- gas-phase dissociation BEt3 → BEt2 + C2H5: r²SCAN-D4//ωB97X-D3(BJ) (remark: not checked against measurements) bond dissociation energy at 0 K 3.89 eV
- the gas-phase dissociation ScCl3(OMe2) → ScCl2(OMe2) + Cl: PBE0-D3(BJ)//ωB97X-D3(BJ) (remark: not checked against measurements) bond dissociation energy at 0 K 5.15 eV